DFT results

* Ag3PdNi [P2/m], at 8 GPa: PBEsol a 4.730 Å, cell parameter along the b axis 2.735 Å, length of lattice vector c 11.13 Å, ρ 11.38 g/cc, mean nearest-neighbour distance 2.651 Å, shortest Ag–neighbor distance in the first coordination shell 2.601 Å
* SnGe2STe2 [P3m1], at 2 gigapascals: r2SCAN a 4.120 Å, length of lattice vector c 10.53 Å, ρ 5.913 g/cc, mean nearest-neighbour distance 2.770 Å, shortest Ge–neighbor distance in the first coordination shell 2.802 Å, maximum first-shell Ge–neighbour separation r_max 3.171 Å